{"compound": "CoIr2Al3", "space_group": "P-3m1", "method": "MACE-MPA-0 (machine-learned potential)", "enthalpy of formation [eV/atom]": -0.8}
{"compound": "LaRhSb (lanthanum rhodium antimonide)", "space_group": "P6̄2m, hexagonal", "method": "GGA-PBE", "enthalpy of formation [eV/atom]": -0.9}
{"compound": "ordered Ta₀.₅Nb₀.₅N", "space_group": "P321, trigonal", "method": "MACE-MPA-0 (machine-learned potential)", "enthalpy of formation [eV/atom]": -1.0}
{"compound": "AgAl intermetallic", "space_group": "P6̄m2, hexagonal", "method": "PET-MAD-S 1.6 (machine-learned potential)", "enthalpy of formation [eV/atom]": 0.0}
{"compound": "rocksalt PbSe", "space_group": "Fm3̄m, cubic", "method": "GGA-PBE", "enthalpy of formation [eV/atom]": -0.6, "experiment": "formation enthalpy -102.9 kJ/mol, or -0.5332 eV/atom (298 K)"}
{"compound": "Ti₂N₂FBr", "space_group": "Pmm2, orthorhombic", "system": "two-dimensional (2D) nanosheet, 1L nanosheet", "method": "PBE+D3(BJ)", "enthalpy of formation [eV/atom]": -1.8}
{"compound": "KSbO₃", "space_group": "R3̄, rhombohedral", "method": "GGA-PBEsol", "enthalpy of formation [eV/atom]": -1.7}
{"compound": "Nb₃W₂C₂N₃", "space_group": "P3m1, trigonal", "method": "GGA-PBEsol", "remark": "doubtful: it includes the strain energy of another functional's geometry", "enthalpy of formation [eV/atom]": -0.8}